DFT results

## CuTeSe (space group P2_13, cubic)
PBEsol results
calculated band gap: 0.00 eV
measured: CuTeSe (phase not stated): band gap 0 eV (a metal, no gap)

## ScWN3 (space group P2_1/m, monoclinic), (010) facet, 5.2 Å film
PBEsol results
conduction band minimum below the vacuum level: 3.15 eV

## Zr6AgIn (space group Pm-3, cubic), neutral Ag vacancy defect, 32-atom cell
r2SCAN results
electronic DOS in a window of about ±0.4 eV centered on the Fermi energy: 1.003 states/eV per atom

## Ba4PdCuZn2 (space group P-6m2, hexagonal), Mg on the Zn site (next to 3 Pd), 1 in 8
r2SCAN+rVV10 results
electronic DOS in a window of about ±0.4 eV centered on the Fermi energy: 0.849 states/eV per atom

## K2NaTiOF5 (space group I4mm), (100) surface, 5.9 Å film
HSE06 results
conduction band minimum below the vacuum level: 1.44 eV

## Co8Cu (space group I4/mmm), (001) surface, 7.0 Å film
HSE06 results
calculated band gap: 0.00 eV

## Cu2Al2STe3 (space group C2, monoclinic), Cl on the S site, 1 in 4
HSE06 results
remark: doubtful: it includes the strain energy of another functional's geometry
ΔE_sub: 1.95 eV

## NiSnSb2 (space group P3m1, trigonal), (11-20) facet, 6.1 Å film
BLYP results
work function φ: 4.09 eV

## Co3Pt2NiSi3 (space group P3m1), Ga substituting for Si (next to 7 Co and 1 Pt), 1 in 12
PBEsol results
electronic DOS in a window of about ±0.4 eV centered on the Fermi energy: 0.851 states/eV per atom

## MgPt4Pd4 (space group I4/mmm)
PBEsol results
C33: 282.7 GPa
C44: 113.7 GPa
ν_VRH: 0.336
polycrystalline longitudinal sound velocity: 4.564 km/s
transverse acoustic velocity vT in polycrystalline form: 2.270 km/s
elastic Debye temperature θD: 308.9 K

## hexagonal InGaO3
HISS results
calculated maximum gap around the Fermi energy: 4.567 eV
calculated HOMO-LUMO gap: 4.567 eV
measured: InGaO3 (β-Ga2O3 type, C2/m): band gap 3.3 eV (approximate)

## BaRh2Si2 (space group P21/c), Co substituting for Rh (site 2 of 2), 12.5% Co
HSE06 results
electronic DOS in a window of about ±0.4 eV centered on the Fermi energy: 0.239 states/eV per atom

## Hf3PtS4Te4 (space group P2/m, monoclinic)
rVV10 results
E_f: -0.86 eV atom⁻¹

## MgCu2Zn4 (space group R-3m, rhombohedral), (0001) facet, 18.5 Å film
mBEEF results
calculated band gap: 0.00 eV

## Ga6AlP5As2 (space group P1, triclinic), Zn on the Ga site (site 5 of 6), 1 in 12
r2SCAN results
unit cell dimension a: 3.886 angstrom
lattice parameter b: 6.741 angstrom
lattice parameter c: 11.74 angstrom
average bond length at the dopant site (4 nearest neighbors): 2.375 angstrom
volumetric strain based on volume per atom: -0.252 %

## Ca2NiO4 (space group Fd-3m, cubic)
r2SCAN results
B0: 122 GPa